Within LDA, Nb$_2$Cr$_2$C$_3$Si (#156) (+1% isotropic strain within the (0001) plane) is found to have an electronic density of states near the Fermi level (within about 0.4 eV) of 0.737 states/eV per atom, a spin polarisation near the Fermi level of 14.82 %, a largest local spin magnetic moment μ$_{spin}$ of 1.171 Bohr magnetons, an energy difference ΔE with respect to the unstrained lattice of 2.308 meV atom⁻¹ and a half-trace of the in-plane stress tensor (compression negative) of 3.389 GPa. Within BLYP, Sc$_2$YN$_3$ (#139) (+1.6% isotropic strain within the (001) plane) is found to have an energy difference ΔE with respect to the unstrained lattice of 6.588 meV atom⁻¹ and a half-trace of the in-plane stress tensor (compression negative) of 5.092 GPa. Within SevenNet-l3i5 (machine-learned potential), InC (#225) is found to have a G$_H$ of 16.12 GPa, an isotropic Young's modulus in the Voigt–Reuss–Hill (VRH) scheme of 46.37 GPa, an elastic stiffness constant C$_{11}$ of 126.6 GPa, an elastic stiffness constant C$_{12}$ of 124.3 GPa, an elastic stiffness constant C$_{44}$ of 48.48 GPa and a Poisson's ratio (Voigt–Reuss–Hill average) of 0.438. ordered W$_{0.5}$Mo$_{0.5}$O$_3$ (#103) (-1% isotropic strain within the (001) plane) was studied in GGA-PBEsol, where its perpendicular strain ε$_⊥$ along the (001) normal equals 0.384 %.